Crystal & Space group & System & Method & Remark & Result \\
\hline
TaV$_4$W & Cmmm, orthorhombic & - & vdW-DF2 & - & density of electronic states g(E) within roughly 0.2 eV on either side of the Fermi level 1.387 states/eV per atom \\
AsTaY & I4/mmm, tetragonal & +1.5% (001) biaxial strain & r2SCAN & - & computed band gap E$_g$ 0.0 eV \\
CaGePRh$_2$ & I4mm, tetragonal & using the BaRh$_2$GeP cell parameters & HSE06 & - & density of electronic states g(E) within roughly 0.2 eV on either side of the Fermi level 0.273 states/eV per atom \\
HfVW$_2$ & F$\bar{4}$3m, cubic & using the NbVW$_2$ cell parameters & rSCAN & - & computed band gap E$_g$ 0.0 eV \\
RbK2TlBr4 & P2/m & +1.2% biaxial strain in the (001) plane & RS-DDH+SOC & - & computed minimum direct energy gap 5.767 eV \\
AgAsBa$_2$O$_6$ & I4/m, tetragonal & - & N12 & - & formation energy from the elements -1.6 eV per atom \\
Al$_3$CuRh$_2$W$_2$ & P4mm, tetragonal & - & PET-MAD-S 1.6 (machine-learned potential) & - & formation energy from the elements -0.1 eV per atom \\
AsP$_2$RbZn$_4$ & P4/mmm, tetragonal & - & PBEsol & without LO-TO splitting & maximum zone-center phonon frequency (no LO-TO splitting) 309 cm⁻¹ \\